DFT results

Compound, Space group, Case, Theory, Result
PbTi3O7, P21/m, "(001) surface, ending in O over O and Ti", DFT-r2SCAN, vertical relaxation of surface oxygen (negative towards the centre of the slab) -0.23 Å
(1 0 0) LaIrSi-type BaPtAs surface, -, As termination above Ba, r2SCAN+rVV10, vertical relaxation of surface arsenic (negative towards the centre of the slab) 0.11 Å